DFT results

We ran transition-state theory on r2SCAN+rVV10 (no better than guessing on published processes) on the initial uptake of (benzene)(1,3-cyclohexadiene)ruthenium after the inhibitor butanethiol (100 Pa; a full layer wherever it stays) on bare TiN(100) versus amorphous SiO2 with 4.1 OH per nm² (10 Pa precursor partial pressure) (remark: this method missed its lab check on sticking probabilities; first steps on ideal surfaces, not a film's selectivity; one patch of a glass that a learned potential made; the limits are for a further step that takes 1 s or no time; the slab has a lower form; this approach missed its lab check on selectivity; uptake on SiO2 may be too low; uptake on TiN(100) may be too low) and found that its lower limit of log10 of the uptake rate on TiN(100) over that on SiO2 (150 °C) is -65.9, its lower limit of log10 of the uptake rate on TiN(100) over that on SiO2 (250 °C) is -53.2, its lower limit of log10 of the uptake rate on TiN(100) over that on SiO2 (350 °C) is -44.6, its upper limit of log10 of the uptake rate on TiN(100) over that on SiO2 (150 °C) is -63.2, its upper limit of log10 of the uptake rate on TiN(100) over that on SiO2 (250 °C) is -48.4 and its upper limit of log10 of the uptake rate on TiN(100) over that on SiO2 (350 °C) is -38.3.